Calculated properties

Formula	Symmetry	Case	Theory	Result
K2VBr6	Fm-3m, #225	moments aligned ferromagnetically	DFT-PBEsol	net magnetic moment μ 0.11 μB per atom
BaSrCaLaTe4	P2/m, #10	-	DFT (LDA)	density of states N(E) averaged over approximately EF ± 0.2 eV 0.305 states/eV per atom
C6H6N2O2	Pna2_1, #33	-	rVV10	lowest zone-centre optic mode frequency (negative when imaginary) 33.69 cm-1
C10H10Br2N2	P-1, #2	2 GPa	rVV10	longest center-to-vertex distance in the C coordination polyhedron 1.471 Å; ΔV/V -10.48 %